DFT results

Ni(Cu) in BaCuSn intermetallic (space group P-6m2) (1/8 substitution) was studied in DFT-r2SCAN, where its substitutional energy equals 0.36 eV.
Au(Co) in La5CoSn intermetallic (space group P4/mmm) (1/4 substitution) was studied in DFT-PBEsol, where its substitutional energy equals -1.18 eV.
The (100) face of strontium lead selenide Sr4PbSe5 (space group I4/m) (thickness t = 14.7 Å) was studied in DFT-HSE06, where its calculated E_g^dir equals 2.491 eV.
Within DFT-r2SCAN, the (10-10) face of Sc2Pd3Al intermetallic (space group P-3m1) (thickness t = 11.7 Å) is found to have a surface formation energy of 1.53 J/m^2.